DFT (r2SCAN) predicts that CaIn5O8 [F-43m] has a bulk modulus of 139 GPa.
r2SCAN+rVV10 predicts that ReOBr4 [I4/m, tetragonal] has a DOS at EF of 0.35 per eV per atom.
DFT (r2SCAN) gives CaAl2O(BO3)2 [R-3c, rhombohedral] an electron mass m* in the basal (ab) plane of 0.58 m_e and an electron effective mass me* along the c direction of 0.51 m_e.
r2SCAN+rVV10 predicts that SrSn2As2 [R-3m, rhombohedral] has a DOS at EF of 0.017 per eV per atom.